Within r2SCAN+rVV10, a shorted capacitor of polar (Pca21) ZrO2 (001) between W(110) electrodes (8 cation planes thick, bcc W strained to fit the film, abrupt single-domain model, polarization counted from cubic fluorite, with 1 O removed for each outermost cation at its top interface, at the bottom electrode) (remark: this method missed its lab check; includes any change in the interface's bonding) is found to have a ΔΦB for electrons (P away from electrode − P toward electrode) of -0.53 eV and an effective screening length of the electrodes of -0.047 angstrom.
Within HSE06 on r2SCAN geometries, an In atom (bonded to 6 O at 2.08 to 2.38 Å) in amorphous indium gallium zinc oxide with an atomic ratio of In:Ga:Zn = 10:1:1 (defect-free, quenched sample 6) (remark: such values missed their lab check, which had only other elements; a learned potential made the glass) is found to have a ¹¹⁵In C_Q of -251 MHz.
A complex of a germanium substitutional and a magnesium substitutional (Ge_{C}–Mg_{C}) in C (space group Fd-3m) (net spin 1 μB at charge -1 and 0 μB at charge -2) was studied in r²SCAN (remark: it has rearranged away from the named sites; the pair isn't bound at some charges; one charge would lose its carrier to a band; such values missed their lab check), where its Franck–Condon energy EFC in final charge state -1, from the ground-state geometry of initial charge state -2 equals 0.33 eV, its HR factor, q = -1, starting at the q = -2 geometry equals 5.3, its effective mode energy in charge state -1, one-dimensional -1/-2 configuration coordinate equals 62 meV, its Franck–Condon energy EFC in final charge state -2, from the ground-state geometry of initial charge state -1 equals 0.36 eV, its HR factor, q = -2, starting at the q = -1 geometry equals 5.4 and its effective mode energy in charge state -2, one-dimensional -1/-2 configuration coordinate equals 65 meV.
Within HSE06 on r2SCAN+rVV10 geometries, AbC/BcA-stacked SnSSe over PtSe₂ (Se, Sn and S planes from the bottom up) (sites lettered from the bottom, anions in capitals, strained to a common lattice) (remark: not checked against measurements) is found to have a VB maximum position w.r.t. the vacuum above the slab (at 0.31 of the Γ→K segment) of -6.369 eV, a VBM weight on layer 1 from the bottom of 84 %, a VBM weight on layer 2 from the bottom of 16 %, an EC(M) − E_vac,top of -5.157 eV, a contribution of layer 1 from the bottom to the conduction band minimum of 3 % and a contribution of layer 2 from the bottom to the conduction band minimum of 97 %.
A complex of a hafnium-on-silicon substitution and silicon on the nitrogen site (Hf_{Si}–Si_{N}) in β-N₄Si₃ (space group P6₃/m) (charge 0, spin 1/2, on the N site with 3 Si at a mean 1.74 Å, about C1 symmetry, nucleus: Si with 3 N at 1.74 to 1.76 Å and 1 Si at 2.35 Å, 2.35 Å from the atom with the most spin) was studied in HSE06 (remark: the isotropic part lacks core polarization), where its ²⁹Si HFC Axx (principal value of smallest magnitude) equals 15.2 MHz, its ²⁹Si A-tensor principal component of second-largest magnitude equals 16.9 MHz and its silicon-29 hyperfine interaction along the principal axis of strongest coupling equals 20.5 MHz.
Within r²SCAN, an O atom (bonded to 1 In and 2 Ga; 3.05 Å from the defect) at an O vacancy (charge 0; the missing O was bonded to 1 In and 2 Ga; nearest metals Ga at 1.6 Å, Ga at 1.6 Å, In at 2.3 Å, Ga at 3.5 Å and Ga at 3.8 Å) in amorphous indium gallium zinc oxide with an atomic ratio of In:Ga:Zn = 2:3:1 (remark: such values missed their lab check; a learned potential made the glass) is found to have a NQCC C_Q for ¹⁷O of 5.81 MHz and an EFG asymmetry parameter η of 0.47.
a 4-atom Re cluster on bare cubic TaN(100), distorted (lowest heaped or upright form) was studied in PBEsol (remark: a soft, vacancy-free slab, unlike the real crystal), where its min. d(Re–Re), intracluster equals 2.37 angstrom, its shortest distance to a surface N atom equals 2.00 angstrom, its cluster net charge from Bader analysis equals -0.56 e, its net Hirshfeld spin moment of the cluster equals 0.0 μ_B and its binding energy of the cluster to the surface, relative to the free cluster in the same frozen geometry (positive if bound) equals 12.56 eV.
Within ωB97M-V/C-PCM//B3LYP-D4, the aqueous oxidation of the Ge-Ge bond of Ge(OGeH3)3-GeH3 (a cluster model of germanium under its native oxide) by H2O2 (3 further explicit waters, etchant at 1 mol/L, multistep oxidation) (remark: this method missed its lab check; the change with temperature is unreliable; ωB97M-V's barriers for Ge and SiGe are far above those from measured etch rates) is found to have a log10 of the pseudo-first-order Eyring rate constant per bond in s⁻¹ at 80 °C and 1 mol/L etchant of -6.9.
Within r²SCAN, O on C's site next to interstitial H in 4H-SiC (space group P63mc) (on the quasi-cubic site of C, net spin 0 μB at charge +1 and 1 μB at charge 0, in a metastable form at charge +1) (remark: from an extrapolated curve; such barriers missed their lab check, and real ones can be far lower) is found to have an Eb,n (classical, CC diagram, q = +1 before capture) of 0.02 eV and a Marcus barrier for electron capture in charge state +1 of 0.03 eV.
Within PBE0-D4//rev-vdW-DF2, gaseous Zr2(C6H15NSi)2(NMe2)4 in the saturated vapor over solid Zr2(C6H15NSi)2(NMe2)4 (C6H15NSi has SMILES CC[Si]([N-2])(CC)CC) (molecular crystal, space group P21/c, 2 formula units per primitive cell, hypothetical packing copied from the Ti analogue) (remark: the same calculation in rev-vdW-DF2 missed its lab check on differences between like compounds; melting and decomposition are ignored; this method overstates metal-organics' vapor pressures, on average over tenfold) is found to have a vapour-phase mole fraction at the temperature where the vapour pressure reaches 1 Torr of 1.
Within r2SCAN+rVV10 + harmonic transition-state theory on rescaled r2SCAN geometries and vibrations, sulfur diffusing interstitially in Si₂Ta (space group P6₂22) (at rest S takes a site of Si and pushes that atom out, in the fastest direction, along [001]) (remark: not checked against measurements; one saddle of the network is mostly a move of host atoms, with an assumed prefactor; most of the impurity would be trapped at vacancies, so a measured diffusivity would be lower; reaching this path from the most stable site may cost more) is found to have a log10 diffusivity (m²/s, T = 100 °C) of -17.0, a log10 diffusivity (m²/s, T = 400 °C) of -12.6, a log10 diffusivity (m²/s, T = 800 °C) of -10.6, an activation energy for diffusion from the Arrhenius slope at 400 °C of 0.72 eV and a log10 of the diffusion pre-exponential factor D0 (m²/s) at 400 °C of -7.2.
A Ga atom (bonded to 6 O; to 5 O without the defect; 3.97 Å from the defect) at interstitial H (charge -1; as a hydroxyl; nearest metals Ga at 2.4 Å, Ga at 2.5 Å, Ga at 2.5 Å, Ga at 2.6 Å and Zn at 2.6 Å) in amorphous Ga-Zn-O with Ga:Zn = 5:1 was studied in HSE06 on r2SCAN geometries (remark: such values missed their lab check; a learned potential made the glass; metals trap two of the electrons; includes a lasting rearrangement of the glass), where its ⁷¹Ga quadrupole coupling C_Q (eQV_zz/h) equals -17.1 MHz.
Within transition-state theory on rev-vdW-DF2//r2SCAN+rVV10, the reaction O-SiH(OH)2* + H2O → O-Si(OH)3* + H2 (co-reactant's ligand exchange; following O-H* + SiH(NMe2)3 → O-SiH(NMe2)2* + HNMe2 and then O-SiH(NMe2)2* + H2O → O-SiH(NMe2)(OH)* + HNMe2 and then O-SiH(NMe2)(OH)* + H2O → O-SiH(OH)2* + HNMe2; the grafted Si is bonded to one O of the surface) on α-cristobalite SiO2(101) with 4.9 single silanols per nm² (1.63 nm² cell) (remark: r2SCAN+rVV10 missed its lab check on barriers; a higher saddle may lie on the way) is found to have a lg(k/s⁻¹) for passage over the barrier from the adsorbed state at 300 °C of -1.1 and a lg(k/s⁻¹) for passage over the barrier from the adsorbed state at 400 °C of 0.9.
O abstraction from adsorbed cyclo[CH(O)CHCHCHCH] by the Pt(111) surface to form Cp(ads) and O(ads) was studied in RPBE//rev-vdW-DF2, where its transition-state energy relative to the adsorbed reactant equals 1.24 eV.
the aqueous cleavage of the Si-O bond of Si(OH)3-OSiH3 (a cluster model of SiO2) by acid hydrolysis with H3O⁺ (6 further explicit waters, etchant at 1 mol/L, associative path) was studied in ωB97M-V/C-PCM//B3LYP-D4 (remark: this method missed its lab check; probably too high, as the hydronium must stay beside the bond), where its ΔG(separated reactants → reactant complex) at 25 °C equals 23.9 kJ/mol, its ΔG of TS1 for Si-O bond formation at 25 °C with respect to the separate reactants equals 60.0 kJ/mol, its Gibbs energy of the addition intermediate at 25 °C measured from the isolated reactants equals 59.7 kJ/mol, its free energy of the second transition state (Si–O bond breaking and 2 hydrogen transfers) with respect to the isolated reactants at 25 °C equals 75.9 kJ/mol and its ΔGPC relative to isolated reactants (T = 25 °C) equals 43.7 kJ/mol.
Within HSE06 ΔSCF on r2SCAN geometries, Zn on Ga's site next to a vacancy of N in wurtzite GaN (space group P63mc) (charge 0, atom: Zn with 3 N at 1.97 Å, part of the defect) (remark: such values missed their lab check, which had only other elements) is found to have a Zn 2p binding energy minus that of zinc substituting for gallium in charge state -1 of 1.13 eV.